Ti2NbZn in P4/mmm, neutral Ti vacancy, 32-atom cell by r2SCAN+D3(BJ) → DOS within ~0.4 eV of EF 0.988 states/eV per atom
CrTe2I in C2/m, neutral I-on-Te antisite (next to 1 Cr and 2 Te), 24-atom cell by rVV10 (remark: doubtful: the moment doesn't fit the electron count, so bands are partly filled on this k-mesh) → calculated HOMO-LUMO gap 0.000 eV
BiIn2Sb3Te9 in P1, neutral Te vacancy (site 7 of 9), 30-atom cell by HSE06+D3(BJ) → DOS within ~0.4 eV of EF 0.240 states/eV per atom
CdHg₂S₃ in Imm2 by MS-B86bl (remark: doubtful: the gap is so narrow that the bands may be inverted) → effective mass of electrons 0.03 m_0
MgYAg₆ in C2/m, V(Ag)× defect (next to 8 Ag, 1 Mg and 3 Y), 32-atom cell by r2SCAN → DOS within ~0.4 eV of EF 0.386 states/eV per atom
Mg₆SSe₅ in C2/m by HSEsol → calculated Eg 2.72 eV
CePtSi in I4₁md, (100) surface plane, 6.1 Å film by HSE06 → work function 3.60 eV
FeCoNi₄ in Pmm2, (110) surface plane, 8.0 Å film by PBEsol → DOS within ~0.2 eV of EF 1.088 states/eV per atom, electron spin polarization in an energy window around EF -74.99 %, largest atomic spin magnetic moment 2.854 μ_B
LiTlHgTe₂ in C2/m by PBEsol (remark: without LO-TO splitting) → highest optical phonon frequency at Γ 308 cm-1
ordered La₂Br₂.₅Cl₀.₅ in C2/m by TM → DOS within ~0.2 eV of EF 0.449 states/eV per atom
Ta5Mo in Cmmm, (010) surface, 13.8 Å film by r2SCAN → surface energy γ 2.69 J/m^2
Co₂PtNiCu₄ in P3m1, (11-20) surface plane, 5.1 Å film by PBEsol → work function 4.72 eV
Cs2GeSb2 in C2/c by r2SCAN → a 10.81 Å, unit cell dimension b 15.44 Å, unit-cell edge length c 7.214 Å
Rb₄AuICl₂ in P2/m, V(I)× defect, 32-atom cell by PBE0 → calculated widest band gap in the vicinity of the Fermi level 2.827 eV, calculated HOMO-LUMO gap 1.402 eV, net μ_spin per cell 1 μ_B, largest atomic spin magnetic moment 0.009 μ_B
LiCu₂TaSe₃S in Cm by SevenNet-0 (machine-learned potential) → ΔHf -0.73 eV per atom
TaMnRuGa in F-43m by LDA → net spin moment 0.20 μB/atom
Sr₃Fe₂CoO₉ in P-3m1 by r2SCAN → a 5.385 Å, unit-cell edge length c 6.604 Å
Al5P3AsSb in R3m, (11-20) surface, 8.0 Å film by r2SCAN → valence band maximum below the vacuum level 5.40 eV
ScPd₇P₂ in I4/mmm, V(Pd)× defect (4-fold site), 30-atom cell by N12 → DOS within ~0.4 eV of EF 0.398 states/eV per atom
zinc-blende mercuric selenide in F-43m, Ni(Hg) defect, 1 in 16 by r2SCAN+rVV10 → substitution energy E_sub 0.46 eV
ScAu3 in Pmmn by LDA → DOS within ~0.2 eV of EF 0.413 states/eV per atom
Ti₈Ta in I4/mmm, (110) surface plane, 12.2 Å film by vdW-DF-C09 (remark: doubtful: it includes the strain energy of another functional's geometry) → surface energy γ 2.11 J/m^2
SrNi4P2 in P42/mnm, (001) surface, 7.0 Å film by vdW-DF-cx (remark: doubtful: it includes the strain energy of another functional's geometry) → surface energy γ 1.94 J/m^2
CaNi₄Sn₆ in I-42m, (001) surface plane, 4.7 Å film by optB88-vdW (remark: doubtful: it includes the strain energy of another functional's geometry) → surface energy γ 0.93 J/m^2